First-principles data

Ba1 H1 I1 Se1 (space group P63mc, hexagonal), in the BaHSI lattice
functional: DFT (r2SCAN)
elastic constant C33: 22.73 GPa
elastic constant C44: 11.36 GPa
Poisson's ratio (Hill average): 0.403

lithium calcium silver phosphide LiCa2AgP2 (space group P-6m2, hexagonal)
functional: AM05
elastic constant C33: 77.76 GPa
elastic constant C44: 38.91 GPa
Poisson's ratio (Hill average): 0.224
longitudinal speed of sound in a polycrystal: 5.645 km/s
transverse speed of sound in a polycrystal: 3.367 km/s
elastic Debye temperature: 411.5 K

Sb1 Si1 (space group R3m, rhombohedral)
functional: rVV10
elastic constant C33: 29.42 GPa
elastic constant C44: 12.12 GPa
Poisson's ratio (Hill average): 0.238

Ta2TiMo5 intermetallic (space group I4/mmm, tetragonal)
functional: DFT (r2SCAN)
elastic constant C33: 392.2 GPa
elastic constant C44: 59.40 GPa
Poisson's ratio (Hill average): 0.354
longitudinal speed of sound in a polycrystal: 5.419 km/s
transverse speed of sound in a polycrystal: 2.579 km/s
elastic Debye temperature: 342.0 K

Al4 As2 N1 P1 (space group P-4m2, tetragonal)
functional: DFT (r2SCAN)
elastic constant C33: 128.2 GPa
elastic constant C44: 67.97 GPa
Poisson's ratio (Hill average): 0.261
Vickers hardness (empirical estimate): 8.381 GPa
longitudinal speed of sound in a polycrystal: 7.079 km/s
transverse speed of sound in a polycrystal: 4.027 km/s

YPt2Al intermetallic (space group P63/mmc, hexagonal)
functional: DFT-PBEsol
elastic constant C33: 201.0 GPa
elastic constant C44: 60.52 GPa
Poisson's ratio (Hill average): 0.335
longitudinal speed of sound in a polycrystal: 4.306 km/s
transverse speed of sound in a polycrystal: 2.146 km/s
elastic Debye temperature: 272.3 K

I4 Rb2 S1 (space group I4/mmm, tetragonal)
functional: DFT-PBEsol
elastic constant C33: 14.81 GPa
elastic constant C44: 5.53 GPa
Poisson's ratio (Hill average): 0.257
longitudinal speed of sound in a polycrystal: 2.048 km/s
transverse speed of sound in a polycrystal: 1.171 km/s
elastic Debye temperature: 109.6 K

Ti5Fe4Au intermetallic (space group P4/mmm, tetragonal)
functional: DFT (r2SCAN)
elastic constant C33: 279.1 GPa
elastic constant C44: 80.84 GPa
Poisson's ratio (Hill average): 0.306
longitudinal speed of sound in a polycrystal: 6.096 km/s
transverse speed of sound in a polycrystal: 3.224 km/s
elastic Debye temperature: 450.4 K

Ca1 H2 S2 (space group P-3m1, trigonal), in the SrH2S2 lattice
functional: r2SCAN+rVV10
elastic constant C33: 10.71 GPa
elastic constant C44: 6.21 GPa
Poisson's ratio (Hill average): 0.176

Pt2Cu2Al intermetallic (space group R-3m, rhombohedral)
functional: DFT (r2SCAN)
elastic constant C33: 312.3 GPa
elastic constant C44: 44.93 GPa
Poisson's ratio (Hill average): 0.346
longitudinal speed of sound in a polycrystal: 4.603 km/s
transverse speed of sound in a polycrystal: 2.236 km/s
elastic Debye temperature: 311.9 K

Fe2NiZnC (space group P4/mmm)
functional: DFT-PBEsol
elastic constant C33: 372.6 GPa
elastic constant C44: 66.22 GPa
largest spin moment on one atom: 1.354 μB
Poisson's ratio (Hill average): 0.307
longitudinal speed of sound in a polycrystal: 6.586 km/s
transverse speed of sound in a polycrystal: 3.475 km/s

LaCoAl6 intermetallic (space group P4/mmm, tetragonal)
functional: DFT-PBEsol
elastic constant C33: 162.4 GPa
elastic constant C44: 55.77 GPa
Poisson's ratio (Hill average): 0.250
longitudinal speed of sound in a polycrystal: 6.345 km/s
transverse speed of sound in a polycrystal: 3.665 km/s
elastic Debye temperature: 460.2 K

Al1 As3 Ga3 N1 (space group P3m1, trigonal)
functional: DFT (r2SCAN)
elastic constant C33: 185.0 GPa
elastic constant C44: 38.22 GPa
Poisson's ratio (Hill average): 0.316
Vickers hardness (empirical estimate): 5.257 GPa
longitudinal speed of sound in a polycrystal: 5.108 km/s
transverse speed of sound in a polycrystal: 2.649 km/s

ordered W0.5Mo0.5O3 (space group P4/mmm, tetragonal)
functional: DFT-PBEsol
elastic constant C33: 612.5 GPa
elastic constant C44: 66.33 GPa
Poisson's ratio (Hill average): 0.276
longitudinal speed of sound in a polycrystal: 8.406 km/s
transverse speed of sound in a polycrystal: 4.676 km/s
elastic Debye temperature: 647.7 K

Ba2 Ge1 Te3 (space group P-3m1, trigonal), in the Ba2SnTe3 lattice
functional: DFT (LDA)
elastic constant C33: 57.98 GPa
elastic constant C44: 31.79 GPa
Poisson's ratio (Hill average): 0.260
longitudinal speed of sound in a polycrystal: 3.395 km/s
transverse speed of sound in a polycrystal: 1.933 km/s
elastic Debye temperature: 191.8 K

Pd2AgCu3 intermetallic (space group I4/mmm, tetragonal)
functional: DFT-PBEsol
elastic constant C33: 187.4 GPa
elastic constant C44: 106.3 GPa
Poisson's ratio (Hill average): 0.377
longitudinal speed of sound in a polycrystal: 4.639 km/s
transverse speed of sound in a polycrystal: 2.060 km/s
elastic Debye temperature: 292.2 K

TaPt6Sn intermetallic (space group P4/mmm, tetragonal), in the TaPt6Ga lattice
functional: DFT-PBEsol
elastic constant C33: 418.8 GPa
elastic constant C44: 103.9 GPa
Poisson's ratio (Hill average): 0.354
longitudinal speed of sound in a polycrystal: 4.708 km/s
transverse speed of sound in a polycrystal: 2.238 km/s
elastic Debye temperature: 303.1 K

Rh2Cu7 intermetallic (space group P-31m, trigonal)
functional: DFT (r2SCAN)
elastic constant C33: 321.7 GPa
elastic constant C44: 56.50 GPa
Poisson's ratio (Hill average): 0.329
longitudinal speed of sound in a polycrystal: 5.343 km/s
transverse speed of sound in a polycrystal: 2.697 km/s
elastic Debye temperature: 392.5 K

Nb4CrMoB4 (space group P4/m)
functional: DFT-PBEsol
elastic constant C33: 502.2 GPa
elastic constant C44: 217.4 GPa
Poisson's ratio (Hill average): 0.211
longitudinal speed of sound in a polycrystal: 8.216 km/s
transverse speed of sound in a polycrystal: 4.972 km/s
elastic Debye temperature: 722.7 K

copper zinc titanium sulfide Cu2ZnTiS4 (space group I-4, tetragonal)
functional: DFT (r2SCAN)
elastic constant C33: 107.0 GPa
elastic constant C44: 31.79 GPa
Poisson's ratio (Hill average): 0.366
longitudinal speed of sound in a polycrystal: 5.363 km/s
transverse speed of sound in a polycrystal: 2.465 km/s
elastic Debye temperature: 310.8 K

SrIn2 intermetallic (space group P6/mmm, hexagonal)
functional: DFT-PBEsol
elastic constant C33: 34.15 GPa
elastic constant C44: 31.36 GPa
Poisson's ratio (Hill average): 0.230
longitudinal speed of sound in a polycrystal: 3.328 km/s
transverse speed of sound in a polycrystal: 1.971 km/s
elastic Debye temperature: 212.0 K

lithium thorium nitride Li2ThN2 (space group P-3m1, trigonal)
functional: hybrid DFT (HSE06)
elastic constant C33: 196.5 GPa
elastic constant C44: 60.25 GPa
Poisson's ratio (Hill average): 0.268
longitudinal speed of sound in a polycrystal: 5.512 km/s
transverse speed of sound in a polycrystal: 3.103 km/s
elastic Debye temperature: 439.0 K

As3 In4 N1 (space group P3m1, trigonal)
functional: DFT (r2SCAN)
elastic constant C33: 129.0 GPa
elastic constant C44: 23.54 GPa
Poisson's ratio (Hill average): 0.326
Vickers hardness (empirical estimate): 3.867 GPa
longitudinal speed of sound in a polycrystal: 4.144 km/s
transverse speed of sound in a polycrystal: 2.104 km/s

PbSnTe2 (space group P4/mmm)
functional: GAM
elastic constant C33: 75.93 GPa
elastic constant C44: 14.96 GPa
Poisson's ratio (Hill average): 0.220
longitudinal speed of sound in a polycrystal: 3.009 km/s
transverse speed of sound in a polycrystal: 1.802 km/s
elastic Debye temperature: 177.2 K
experiment: Pb0.50Sn0.50Te (alloy, NaCl structure, Fm-3m): Debye temperature 181.7 K (from elastic constants, from room-temperature elastic constants)